DFT results

| Compound | Space group | Theory | Smallest vertical gap relative to the band gap E<sub>g</sub>, both from DD-r2SCANH [eV] |
|---|---|---|---|
| cubic Cs<sub>2</sub>PtI<sub>6</sub> (cesium platinum iodide) | #225 | DD-r2SCANH with spin-orbit coupling | 0.16 |
| triclinic Li<sub>2</sub>CaMgAl<sub>2</sub>N<sub>4</sub> | #2 | DD-r2SCANH | 0.00 |
| triclinic AgVWO<sub>6</sub> | #2 | DD-r2SCANH with spin-orbit coupling | 0.00 |
| Lu2CdSe4 | Imma | DD-r2SCANH with spin-orbit coupling | 0.00 |
| monoclinic InGaF<sub>4</sub> | #14 | DD-r2SCANH with spin-orbit coupling | 0.01 |
| orthorhombic LiBiO<sub>3</sub> (lithium bismuthate) | #52 | DD-r2SCANH with spin-orbit coupling | 0.00 |
| orthorhombic Ca<sub>2</sub>BN<sub>2</sub>H | #62 | DD-r2SCANH | 0.24 |
| Cs3Cu2Cl5 | Pnma | DD-r2SCANH with spin-orbit coupling | 0.00 |
| rhombohedral YBiO<sub>3</sub> | #161 | DD-r2SCANH with spin-orbit coupling | 0.14 |
| monoclinic KMoO<sub>3</sub>F | #11 | DD-r2SCANH with spin-orbit coupling | 0.03 |
| monoclinic Cu<sub>2</sub>GeO<sub>3</sub> | #9 | DD-r2SCANH with spin-orbit coupling | 0.14 |
| orthorhombic LiZnSnSbO<sub>6</sub> | #34 | DD-r2SCANH with spin-orbit coupling | 0.00 |
| tetragonal K<sub>3</sub>TlNbO<sub>3</sub>F<sub>3</sub> | #107 | DD-r2SCANH with spin-orbit coupling | 1.08 |
| Sr2C3 | C2/m | DD-r2SCANH with spin-orbit coupling | 0.07 |
| monoclinic Cu<sub>2</sub>ZnSiTe<sub>2</sub>Se<sub>2</sub> | #5 | DD-r2SCANH with spin-orbit coupling | 0.00 |
| trigonal Al<sub>13</sub>AsP<sub>10</sub>Se<sub>3</sub> | #143 | DD-r2SCANH with spin-orbit coupling | 0.03 |
| monoclinic Ga<sub>2</sub>Al<sub>4</sub>O<sub>9</sub> | #12 | DD-r2SCANH with spin-orbit coupling | 0.10 |
| cubic CdSe (cadmium selenide) | #205 | DD-r2SCANH with spin-orbit coupling | 0.00 |
| trigonal Al<sub>2</sub>WO<sub>6</sub> | #162 | DD-r2SCANH with spin-orbit coupling | 0.51 |
| trigonal AlSiC<sub>2</sub> | #164 | DD-r2SCANH | 1.02 |
| rhombohedral NaLaTe<sub>2</sub> | #166 | DD-r2SCANH with spin-orbit coupling | 0.79 |
| K27Li5Si32 | P1 | DD-r2SCANH | 0.05 |
| trigonal Sc<sub>2</sub>MoO<sub>6</sub> | #150 | DD-r2SCANH with spin-orbit coupling | 0.12 |
| trigonal CuBe<sub>3</sub>AlO<sub>5</sub> | #156 | DD-r2SCANH with spin-orbit coupling | 0.06 |
| monoclinic BeAl<sub>2</sub>SiN<sub>4</sub> | #7 | DD-r2SCANH | 0.09 |
| BeAl2SiAs4 | Pc | DD-r2SCANH with spin-orbit coupling | 0.22 |
| LuCuSe2 | C2/m | DD-r2SCANH with spin-orbit coupling | 0.10 |
| trigonal RbAlW<sub>2</sub>O<sub>8</sub> (rubidium aluminum tungstate) | #164 | DD-r2SCANH with spin-orbit coupling | 0.00 |
| monoclinic CuSi<sub>2</sub>P<sub>3</sub> | #9 | DD-r2SCANH with spin-orbit coupling | 0.00 |
| rhombohedral YGaS<sub>2</sub> | #166 | DD-r2SCANH with spin-orbit coupling | 1.11 |
| monoclinic YBi<sub>2</sub>ScO<sub>8</sub> | #15 | DD-r2SCANH with spin-orbit coupling | 0.02 |
| trigonal Sr<sub>3</sub>Ga<sub>3</sub>Ge<sub>2</sub>SbO<sub>14</sub> | #150 | DD-r2SCANH with spin-orbit coupling | 0.12 |